DFT results

* a Si dangling bond (backed by two O and one Si) near the interface of SiO2 on Si0.75Ge0.25(110) strained to Si, 1.4 Å into the amorphous SiO2 from interface 1, total charge 0, reaction: Si-H + NH3 → Si-NH2 + H2: r2SCAN+rVV10 (remark: one path at one site in one model; an end point may not be fully relaxed; more than one step, with one saddle converged; not checked against measurements) transition-state energy ETS referenced to the isolated neutral passivated dangling bond and NH3(g) 0.83 eV
* Ga dangling bond back-bonded to three N atoms near the interface of SiO2 on the polar faces of GaN, 0.7 Å into the GaN from interface 1, the Ga face, (0001), of GaN against SiO2, total charge 0, reaction: among the atoms of Ga-H + NH3, a step that breaks Ga-H and N-H and forms Ga-N and H-H: r2SCAN (remark: one path at one site in one model; a more direct path may be much lower; not checked against measurements) transition-state energy ETS referenced to the isolated neutral passivated dangling bond and NH3(g) 0.00 eV